Calculated properties

CsKBiF6 (P3m1) | DFT-PBEsol (remark: doubtful: the cell and its end members may not have kept one structure) | excess enthalpy over a mechanical mixture of P-3m1 Cs2BiF6 and P-3m1 K2BiF6 10.53 meV atom⁻¹